DFT results

Compound  Symmetry  Case  Theory  Remark  Result
β-indium sulfide  -  point defect Ge$_{\mathrm{In}}$ (site 1 of 3), 1 in 16  r²SCAN+D3(BJ)  doubtful  net spin magnetization integrated over the cell 0.017 Bohr magnetons; largest atomic spin magnetic moment 0.004 Bohr magnetons
MgVO$_{3}$  Cmcm  -  DFT (PBEsol)  -  Voigt–Reuss–Hill shear modulus 34.61 GPa; E$_{Hill}$ 94.40 GPa; largest atomic spin magnetic moment 0.754 Bohr magnetons; Poisson's ratio ν$_{H}$ in the Hill approximation 0.364
Y$_{2}$GaSi$_{2}$  P4/mbm  neutral point defect H$_{\mathrm{i}}$, 30-atom cell  r²SCAN+SOC  -  density of electronic states g(E) within roughly 0.4 eV on either side of the Fermi level 0.341 states/eV per atom
LaGaBi$_{2}$  P6/mmm  point defect Te$_{\mathrm{Bi}}$ (next to 4 Bi and 4 La), 1 in 24  PET-MAD-S 1.6 (machine-learned potential)  -  substitutional energy -0.6 eV
MgIrRhAl  F-43m  -  HSE06 hybrid DFT  -  calculated E$_{g}$ 0.0 eV
NbPt6Ni2  -  (100) film, about 11 Å thick (on the ordered crystal's own axes), with Au for the outermost Pt  r2SCAN meta-GGA  -  workfunction 4.8 eV
Hf$_{2}$NiZnN  P4/nmm  -  r2SCAN meta-GGA  -  lattice parameter a 3.417 angstrom; cell parameter along the c axis 11.78 angstrom; ρ 11.95 g/cc; mean NN distance 2.289 angstrom; shortest interatomic distance 2.166 angstrom
TiNb2Ru3  P4/mmm  (110) surface, 8.6 Å film  r²SCAN+SOC  doubtful: it includes the strain energy of another functional's geometry  surface energy γ 2.4 J/m²
Ba$_{3}$MnSn$_{2}$O$_{9}$  P$\bar{3}$m1  neutral point defect Mn$_{\mathrm{Sn}}$, 30-atom cell  LDA+U  doubtful: the moment doesn't fit the electron count, so bands are partly filled on this k-mesh  calculated gap between the highest occupied and lowest unoccupied levels 0.000 eV
ordered Ga$_{0.75}$Al$_{0.125}$In$_{0.125}$As$_{0.75}$Sb$_{0.25}$  Pm  -  r2SCAN meta-GGA  -  strong optical absorption onset E$_{onset}$ at 10 μm⁻¹ 2.007 eV; 589 nm reflectivity 39.48 %; n(589 nm) 4.278; Im(ñ) at 589 nm 0.645; n(193 nm) 1.154; Im(ñ) at 193 nm 2.593
Y$_{2}$ScAg$_{3}$S$_{6}$  P31m  -  WC  doubtful  electron effective mass 1.06 m0
CaHfAg$_{2}$Sb$_{4}$  P4mm  neutral point defect V$_{\mathrm{Sb}}$ (next to 2 Ca, 2 Hf and 6 Sb), 32-atom cell, from the pure elements  PET-OMat-S (machine-learned potential)  -  ΔE$_{f}$ 0.4 eV